Calculated properties

HSE06 predicts that ordered ZnGe0.5Si0.5As2 [#1] (remark: doubtful: it includes the strain energy of another functional's geometry) has an E_f of -0.21 eV atom⁻¹.